DFT results

| compound | space group | theory | effective mass of electrons [m0] |
|---|---|---|---|
| NaSeO4 | P-1 | DFT (PBEsol) | 0.95 |